ωB97X-D3(BJ) predicts that the gas-phase ligand exchange RhCl3 + Al(N(CH3)2)3 → Rh(N(CH3)2)Cl2 + Al(N(CH3)2)2Cl (remark: a ground state's spin is unsure) has a Rh-N distance (new bond in the first product) of 1.86 Å, a Rh-N Mayer bond order (new bond in the first product) of 1.03 and a Hirshfeld charge on the Rh in the first product of 0.41 e.